## Hf3Zr2RuN6 (P3m1)
SOGGA11 results
formation energy per atom: -1.30 eV/atom